(10-17) MgNiGe2O6 surface (R3) by r²SCAN+U -> surface energy σ 1.34 J/m^2
(0001) Zr5PdSb3 surface (P63/mcm) by r²SCAN -> surface energy σ 1.41 J/m^2